Computed values

According to DFT (PBE), AlIn3GaP3As2 (Pm) (remark: doubtful: it includes the strain energy of another functional's geometry) has an energy of mixing from In4GaP3As2 and Al4GaP3As2 in the R3m structure of 9.635 meV/atom.